Calculated properties

amorphous Al$_2$O$_3$–SiO$_2$–SrO (40.8 mol% Al$_2$O$_3$, 31 mol% SiO$_2$, 28.2 mol% SrO) was studied in r²SCAN with HSE06's shift (remark: a learned potential made the glass), where its calculated Tauc gap equals 5.764 eV and its refractive index n at λ = 633 nm equals 1.603.
Interstitial Mg in amorphous Ga2O3 was studied in HSE06 hybrid DFT (remark: this method failed its lab check; a learned potential made the glass; only 2 of 6 sites gave a value), where its standard deviation of the (+2/+1) charge transition level above the VBM across sites equals 0.16 eV and its standard deviation of the (+1/0) charge transition level above the VBM across sites equals 0.15 eV.
amorphous In$_2$O$_3$–GeO$_2$ (90.5 mol% In$_2$O$_3$, 9.5 mol% GeO$_2$) was studied in r²SCAN+rVV10 (remark: a learned potential made the glass), where its dens. equals 6.784 g/cc, its Young's modulus equals 107.948 GPa, its cation coordination number (mean) equals 5.570, its avg. bond length equals 2.146 Å and its formation energy equals -1.775 eV per atom.
amorphous La$_2$O$_3$–Al$_2$O$_3$–BaO (55.5 mol% La$_2$O$_3$, 26.4 mol% Al$_2$O$_3$, 18.2 mol% BaO) was studied in r²SCAN+rVV10 (remark: a learned potential made the glass), where its clamped-ion relative permittivity equals 3.75 and its static dielectric constant equals 21.1.
amorphous O$_{60}$Y$_{40}$ was studied in r²SCAN+rVV10 (remark: a learned potential made the glass), where its Born effective charge averaged over O atoms equals -2.44 e and its Born effective charge averaged over Y atoms equals 3.66 e.
amorphous SiO$_2$–P$_2$O$_5$ (87.6 mol% SiO$_2$, 12.4 mol% P$_2$O$_5$) was studied in r²SCAN+rVV10 (remark: a learned potential made the glass), where its Cahill–Pohl κ$_{min}$ at 300 K equals 1.0 W m⁻¹ K⁻¹, its Cahill–Pohl κ$_{min}$(T → ∞) equals 1.1 W m⁻¹ K⁻¹, its longitudinal speed of sound equals 5.46 km s⁻¹ and its transverse speed of sound equals 3.29 km s⁻¹.
Within r²SCAN+rVV10, amorphous HfO$_2$–Lu$_2$O$_3$ (90.1 mol% HfO$_2$, 9.9 mol% Lu$_2$O$_3$) (remark: a learned potential made the glass) is found to have a clamped-ion relative permittivity of 4.35 and a static dielectric constant of 20.1.
Within r2SCAN meta-GGA, amorphous Al$_{0.79}$Si$_{0.21}$O$_{1.25}$N$_{0.24}$ (remark: a learned potential made the glass) is found to have a static dielectric constant of 9.149.
amorphous Si$_{0.79}$B$_{0.13}$Mg$_{0.08}$O$_{0.59}$N$_{0.85}$ was studied in r²SCAN+rVV10 (remark: a learned potential made the glass), where its clamped-ion relative permittivity equals 3.23 and its static dielectric constant equals 6.77.
Within r²SCAN+rVV10, amorphous Si73C27 at 2.321 g/cm³ (remark: a learned potential made the glass; this method failed its lab check; its conductivities tend to be low) is found to have an Allen-Feldman thermal conductivity at 100 K of 0.386 W m⁻¹ K⁻¹, an Allen-Feldman thermal conductivity at 150 K of 0.544 W m⁻¹ K⁻¹, an Allen-Feldman thermal conductivity at 200 K of 0.639 W m⁻¹ K⁻¹, an Allen-Feldman thermal conductivity at 250 K of 0.698 W m⁻¹ K⁻¹, an Allen-Feldman thermal conductivity at 400 K of 0.778 W m⁻¹ K⁻¹ and an Allen-Feldman thermal conductivity at 500 K of 0.800 W m⁻¹ K⁻¹.
amorphous Ge$_5$Te$_{80}$Se$_{15}$ (at.%) was studied in r²SCAN+rVV10 (remark: a learned potential made the glass; this method failed its lab check; its conductivities tend to be low), where its Allen-Feldman thermal conductivity at 100 K equals 0.130 W m⁻¹ K⁻¹, its Allen-Feldman thermal conductivity at 150 K equals 0.134 W m⁻¹ K⁻¹, its Allen-Feldman thermal conductivity at 200 K equals 0.135 W m⁻¹ K⁻¹, its Allen-Feldman thermal conductivity at 250 K equals 0.136 W m⁻¹ K⁻¹, its Allen-Feldman thermal conductivity at 400 K equals 0.137 W m⁻¹ K⁻¹ and its Allen-Feldman thermal conductivity at 500 K equals 0.137 W m⁻¹ K⁻¹.
amorphous Hf56Ta44 oxide was studied in r²SCAN+rVV10 (remark: a learned potential made the glass), where its constant-volume specific heat (harmonic approximation, 100 K) equals 0.121 J/g·K, its constant-volume specific heat (harmonic approximation, 150 K) equals 0.177 J/g·K, its constant-volume specific heat (harmonic approximation, 200 K) equals 0.221 J/g·K, its constant-volume specific heat (harmonic approximation, 250 K) equals 0.254 J/g·K, its constant-volume specific heat (harmonic approximation, 300 K) equals 0.279 J/g·K and its constant-volume specific heat (harmonic approximation, 400 K) equals 0.311 J/g·K.
amorphous As29S71 was studied in r²SCAN+rVV10 (remark: a learned potential made the glass), where its clamped-ion relative permittivity equals 5.81 and its static dielectric constant equals 8.47.
Within HSE06 hybrid DFT, interstitial N in amorphous Sc2O3 (remark: this method missed its lab check; a learned potential made the glass) is found to have a standard deviation of the site distribution of vertical levels for the +1 to 0 transition, referenced to the valence band top of 0.46 eV, a standard deviation of the site distribution of vertical levels for the 0 to +1 transition, referenced to the valence band top of 0.37 eV, a standard deviation of the site distribution of vertical levels for the 0 to -1 transition, referenced to the valence band top of 0.36 eV, a standard deviation of the site distribution of vertical levels for the -1 to 0 transition, referenced to the valence band top of 0.23 eV, a standard deviation of the site distribution of vertical levels for the -2 to -1 transition, referenced to the valence band top of 0.18 eV and a standard deviation of the site distribution of vertical levels for the -2 to -3 transition, referenced to the valence band top of 0.26 eV.
amorphous Ge$_{12}$Si$_{18}$Te$_{39.9}$Se$_{30.1}$ (at.%) was studied in HSE06 hybrid DFT (remark: a learned potential made the glass), where its calculated gap without tail states equals 1.820 eV.
Within r²SCAN+rVV10, amorphous Ta$_2$O$_5$–SiO$_2$–TiO$_2$ (55 mol% Ta$_2$O$_5$, 34.1 mol% SiO$_2$, 10.9 mol% TiO$_2$) (remark: a learned potential made the glass) is found to have a dens. of 6.174 g/cc, a Young's modulus of 86.807 GPa, a cation coordination number (mean) of 5.133, an avg. bond length of 1.883 Å and a formation energy of -3.022 eV per atom.